Computed values

Task: estimate the DFT (r2SCAN) result for the (201) surface of CoSeS (P213).
Answer: E_surf 0.72 J/m2

Task: estimate the DFT (r2SCAN) result for triclinic Bi2O5S(100) (P1).
Answer: E_surf 0.47 J/m2

Q: What does DFT (r2SCAN) give for cubic SnNiCoSc(111) (F-43m)?
A: The E_surf is 1.85 J/m2.

Q: What does DFT (r2SCAN) give for the (012) surface of MnPd2 (Pnma)?
A: The E_surf is 1.70 J/m2.

Task: estimate the DFT (r2SCAN) result for rhombohedral Al3TiTh2(11-23) (R-3m).
Answer: E_surf 1.43 J/m2

Task: estimate the r2SCAN+rVV10 result for triclinic CaAs2P(10-1) (P-1).
Answer: E_surf 0.81 J/m2

Task: estimate the DFT (r2SCAN) result for tetragonal Al2Ag9K(001) (I4_1/amd).
Answer: E_surf 0.80 J/m2

Task: estimate the r2SCAN+rVV10 result for the (112) surface of ZnSnSbP (I212121).
Answer: E_surf 0.67 J/m2

Task: estimate the DFT (PBEsol) result for tetragonal InReZr2(001) (P4/mmm).
Answer: E_surf 1.38 J/m2

Q: What does DFT (r2SCAN) give for the (10-10) surface of KAsF6 (R-3)?
A: The E_surf is 0.14 J/m2.

Task: estimate the DFT (r2SCAN) result for tetragonal Ga4CuMn5(110) (P4/mmm).
Answer: E_surf 1.31 J/m2

Task: estimate the DFT (r2SCAN) result for orthorhombic AlNiNb(211) (Amm2).
Answer: E_surf 2.44 J/m2

Task: estimate the DFT (r2SCAN) result for monoclinic Zr2HfC2(10-1) (C2/c).
Answer: E_surf 1.81 J/m2

Q: What does r2SCAN+U give for monoclinic VCaSi2O6(010) (C2/c)?
A: The E_surf is 1.20 J/m2.

Task: estimate the DFT (r2SCAN) result for the (110) surface of SrPdIn3 (I4mm).
Answer: E_surf 0.78 J/m2

Q: What does DFT (r2SCAN) give for tetragonal CuZrSiAs(001) (P4/nmm)?
A: The E_surf is 1.51 J/m2.

Task: estimate the DFT (r2SCAN) result for the (100) surface of Hf2NiP (P21/m) (no spin).
Answer: E_surf 2.14 J/m2

Task: estimate the DFT (r2SCAN) result for the (021) surface of Ca2Cu2Si (C2/c).
Answer: E_surf 0.87 J/m2

Q: What does DFT (r2SCAN) give for ilmenite-type VCuO3(0001) (R-3)?
A: The E_surf is 0.54 J/m2.

Task: estimate the DFT (r2SCAN) result for the (01-11) surface of CoAl2F9 (P-3m1).
Answer: E_surf 0.77 J/m2

Q: What does r2SCAN+D4 give for the (101) surface of C2ONSF (Pca21)?
A: The E_surf is 0.12 J/m2.

Q: What does DFT (r2SCAN) give for the (100) surface of Ca4ZrN4 (P-1)?
A: The E_surf is 1.16 J/m2.

Q: What does r2SCAN+rVV10 give for the (310) surface of GeSi7 (P-43m)?
A: The E_surf is 1.65 J/m2.

Q: What does DFT (r2SCAN) give for orthorhombic NpNaO4(010) (Cmmm)?
A: The E_surf is 0.21 J/m2.

Q: What does DFT (r2SCAN) give for CrB-type tantalum monoboride(131)?
A: The E_surf is 3.62 J/m2.

Q: What does r2SCAN+rVV10 give for orthorhombic Mg4TeSe3(230) (Pmn2_1)?
A: The E_surf is 0.55 J/m2.

Q: What does DFT (r2SCAN) give for the (11-1) surface of Bi5Fe2O12 (C2/m)?
A: The E_surf is 0.29 J/m2.

Task: estimate the DFT (r2SCAN) result for the (10-12) surface of ZnTi4N3 (P63/mmc).
Answer: E_surf 1.97 J/m2

Task: estimate the r2SCAN+rVV10 result for the (100) surface of Sr2Bi (I4/mmm).
Answer: E_surf 0.61 J/m2

Q: What does r2SCAN+rVV10 give for monoclinic Sn2Zn2As3P(101) (C2)?
A: The E_surf is 0.87 J/m2.

Task: estimate the DFT (r2SCAN) result for the (010) surface of BaAlGe5O2N7 (P1).
Answer: E_surf 1.44 J/m2

Q: What does DFT (r2SCAN) give for rhombohedral Th2CN(10-14) (R-3m)?
A: The E_surf is 0.98 J/m2.